Computed values

Crystal & Symmetry & System & Theory & Remark & Result \\
\hline
LiNO2·H2O & P21/c & - & r2SCAN+rVV10 & - & theoretical monolayer band gap 3.23 eV; theoretical smallest direct gap of the isolated layer 3.27 eV \\
cubic BaZn$_{13}$(100) & No. 226 & terminated by half a plane of Ba over 2 Zn & DFT (r2SCAN) & - & E$_{vac}$ − E$_F$ 3.0 eV \\
zinc-blende GeSi & - & point defect $\mathrm{Hf_{Si}}$, in the growth limit that most favours this defect & r2SCAN with HSE06 band edges & - & defect formation energy with E$_F$ halfway between the VBM and CBM 4.18 eV \\
orthorhombic ScNbO$_4$ & No. 30 & point defect $\mathrm{O_{i}}$ & r2SCAN with HSE06 band edges & - & E(+3/+2) - E$_{VBM}$ 0.61 eV; E$_{CBM}$ - E(+3/+2) 4.31 eV; E(+2/0) - E$_{VBM}$ 1.17 eV; E$_{CBM}$ - E(+2/0) 3.75 eV; E(0/-2) - E$_{VBM}$ 2.40 eV; E$_{CBM}$ - E(0/-2) 2.52 eV \\
orthorhombic Y$_2$TeSe$_2$ & No. 71 & point defect $\mathrm{Zr_{Y}}$, in the growth limit that most favours this defect & r2SCAN+rVV10 with HSE06 band edges & further charges may be stable & formation energy (charge +1, Fermi level at VBM) -0.90 eV; formation energy (charge 0, Fermi level at VBM) 0.80 eV; formation energy (charge -1, Fermi level at VBM) 3.04 eV; formation energy (charge -2, Fermi level at VBM) 5.54 eV \\
orthorhombic FeAs$_2$(010) & No. 58 & terminated by As over Fe & DFT (r2SCAN) & - & perpendicular relaxation of the outermost arsenic atoms away from the slab's central plane 0.07 Å \\
CuInW2O8 & C2/c & Cu on In's site & r2SCAN with HSE06 band edges & further charges may be stable & zero-phonon line (ZPL) for electron capture at q = -1 1.17 eV; relaxation energy for electron capture in charge state -1 0.23 eV; mean energy of the phonons coupled to electron capture by a center of charge -1 62 meV; HR factor S, lower limit (e⁻ capture, charge state -1) 3.7; classical activation energy for non-radiative electron capture by a centre of charge -1 0.98 eV; PL peak position for radiative electron capture by the -1 charge state 0.94 eV \\
high-pressure clinoenstatite (MgSiO3) & C2/c & - & r2SCAN with HSE06 band edges & only lower bounds & p-type doping limit above the VBM 0.87 eV; n-type Fermi-level limit below the conduction band edge 0.87 eV \\
rhombohedral GaRuF$_6$(10$\bar{1}$4) & No. 148 & terminated by F over F and GaRuF$_2$ & DFT (r2SCAN) & - & lowest empty surface level below the bottom of the conduction band 0.12 eV; mean in-plane tensile surface stress 0.2 N/m \\
BaMo$_x$Nb$_{1-x}$O$_3$ (x = 0.5) & No. 221 & chemically disordered alloy & r2SCAN+U & - & mixing energy -87.4 meV/atom; alloy interaction parameter -1.748 eV per shared site; mass per unit volume 6.67 g/cm³; volume in excess of the Vegard's law prediction 1.9 % \\
trigonal AgScP$_2$Se$_6$ & No. 163 & small electron polaron & r2SCAN+rVV10 & the carrier may be free & self-trapping energy 0.15 eV; level depth from the CBM (E$_{CBM}$ − E) 0.72 eV; distortion energy E$_{dist}$ 0.57 eV \\
Sr2CaO3 & P-3m1 & La on Sr's site, in the growth that favours it most & r2SCAN with HSE06 band edges & - & formation energy (charge +1, Fermi level at VBM) -3.96 eV; formation energy (charge 0, Fermi level at VBM) 0.88 eV \\